Simulation summary

| compound | space group | case | functional | remark | result |
|---|---|---|---|---|---|
| A-type Y2O3 | P-3m1 | +4.5% shear strain between [11-20] and [0001] | DFT (PBEsol) | - | strain energy E_s 7.338 meV/atom; τ 3.929 GPa |
| tetragonal Sr₂AlTaO₆ | P4/mmm | biaxially strained by -2% in the (001) plane | PET-MAD-S 1.6 (machine-learned potential) | - | strain energy E_s 12.09 meV/atom; average in-plane normal stress (+ tensile, − compressive) -8.420 GPa |
| ZrTi3O8 | Cm | +4.5% shear strain between [001] and [010] | DFT (PBE) | doubtful: the cells may differ in a second way, such as a distortion that only some of them made, so their differences needn't come from the stated change | strain energy E_s 3.587 meV/atom |
| monoclinic Cd₅HgS₃Se₃ | Cm | under biaxial strain of +3% in the (001) plane, other dimensions fixed | DFT (PBEsol) | doubtful | strain energy E_s 15.87 meV/atom |
| hexagonal MoPb₂ | P6₄22 | under uniaxial strain of -2.25% in the [11̄00] direction, other dimensions fixed | DFT (PBE) | - | strain energy E_s 4.922 meV/atom; σ (uniaxial, tension positive) -3.264 GPa |
| trigonal AlInGa₂O₆ | P3̄m1 | biaxially strained by +0.75% in the (101̄0) plane | DFT (PBE) | - | strain energy E_s 0.805 meV/atom; average in-plane normal stress (+ tensile, − compressive) 1.731 GPa |
| orthorhombic PdSn | - | under biaxial strain of +2% in the (100) plane, other dimensions fixed | PET-OMat-S (machine-learned potential) | - | strain energy E_s 8.260 meV/atom; average in-plane normal stress (+ tensile, − compressive) 3.153 GPa |
| PbBiO2Cl | Cmcm | -2% biaxial strain in the (100) plane | PET-OMat-S+D3(BJ) (machine-learned potential) | - | strain energy E_s 5.919 meV/atom; average in-plane normal stress (+ tensile, − compressive) -2.509 GPa |
| monoclinic BiSbSeTe₂ | P2₁/m | under uniaxial strain of +2.4% in the [100] direction, other dimensions fixed | PBE+D3(BJ) | - | strain energy E_s 4.202 meV/atom; σ (uniaxial, tension positive) 1.794 GPa |
| trigonal ordered Cd₀.₅Hg₀.₅Te | P3m1 | -2% axial strain in the [112̄0] direction | DFT (PBEsol) | - | strain energy E_s 1.659 meV/atom; σ (uniaxial, tension positive) -0.772 GPa |
| monoclinic AlNbO₄ | - | +1% axial strain in the [001] direction | CHGNet 0.3.0 (machine-learned potential) | - | strain energy E_s 0.790 meV/atom; σ (uniaxial, tension positive) 1.983 GPa |
| CsCl-type CsI | Pm3̄m | under biaxial strain of -3.6% in the (110) plane, other dimensions fixed | DFT (PBE) | - | strain energy E_s 11.34 meV/atom; average in-plane normal stress (+ tensile, − compressive) -1.091 GPa |